Simulation summary

SrZnAl2S5 (Pna2_1) / DFT-r2SCAN / formation energy ΔEcp relative to the most competing phases 103 meV per atom / atomisation energy per atom 4.24 eV/atom
Y2Rh2IrAuHg2 (Pmmm) / r2SCAN+rVV10 / formation energy ΔEcp relative to the most competing phases 70 meV per atom / DOS(EF) 0.20 per eV per atom
W2Al4Si (C2/m) / DFT-r2SCAN / formation energy ΔEcp relative to the most competing phases 25 meV per atom
Ni3Cr4NbO12 (P1) / r2SCAN+U / formation energy ΔEcp relative to the most competing phases 37 meV per atom
In2GaTe4Br (C2) / r2SCAN+rVV10 / formation energy ΔEcp relative to the most competing phases 55 meV per atom
In2Ge3Sb2 (Pc) / r2SCAN+rVV10 / formation energy ΔEcp relative to the most competing phases 66 meV per atom / atomisation energy per atom 3.34 eV/atom
GaZr3N5 (Cm) / DFT-r2SCAN / formation energy ΔEcp relative to the most competing phases 59 meV per atom / atomisation energy per atom 6.36 eV/atom
Cu2TaO3 (P2/c) / DFT-r2SCAN / formation energy ΔEcp relative to the most competing phases 43 meV per atom / atomisation energy per atom 5.93 eV/atom / DOS(EF) 0.05 per eV per atom
BaBiCuF7 (P21/c) / DFT-r2SCAN / formation energy ΔEcp relative to the most competing phases 16 meV per atom
V3W5Cu2 (Pbcm) / DFT-r2SCAN / formation energy ΔEcp relative to the most competing phases 23 meV per atom / atomisation energy per atom 6.22 eV/atom / DOS(EF) 0.45 per eV per atom
YMo2N5 (C2/c) / r2SCAN+rVV10 / formation energy ΔEcp relative to the most competing phases -92 meV per atom
Cr2Co4P3 (Pnma) / DFT-r2SCAN / formation energy ΔEcp relative to the most competing phases 1 meV per atom / atomisation energy per atom 4.53 eV/atom / DOS(EF) 0.52 per eV per atom